Calculated properties

When rhombohedral MgCaOS (space group #160) (pressurized to 5 GPa) is calculated with HSE06@PBE, the theoretical band gap E$_g$ is 3.42 eV.